ordered Ga0.5Al0.5N (No. 123), -3% axial strain in the [100] direction | PET-MAD-S 1.6+D3(BJ) (machine-learned potential) | strain-induced change in total energy: 12.94 meV per atom | uniaxial tensile stress (negative in compression): -16.38 GPa
BaBi2O4 (R-3m) | r²SCAN+rVV10 | mh* (harmonic average over directions): 1.093 m₀
Co2SbAsS2 (No. 4), +3% axial strain in the [001] direction | r²SCAN+rVV10 | volume per atom: 15.7 Å^3/atom
intermetallic ZrMoZn4 (No. 216), biaxial ε∥ = +1%, (111) plane | PBEsol | DOS within ~0.2 eV of EF: 0.455 states/eV per atom | strain-induced change in total energy: 2.662 meV per atom | mean in-plane stress σ∥ (positive = tensile): 2.809 GPa
copper nickel oxide Cu2NiO2 (No. 164) | EV93 | total magnetic moment per atom: 0.25 μ_B/atom
barium aluminum tantalum oxide Ba2AlTaO6 (No. 123) | PBEsol | θD^el: 550.5 K
lithium barium titanium oxide Li2BaTiO4 (No. 121) | r²SCAN (remark: without LO-TO splitting) | maximum zone-center phonon frequency (no LO-TO splitting): 726 cm^-1
TaV3Mo4 (Pmmm) | r²SCAN | calculated band gap: 0.00 eV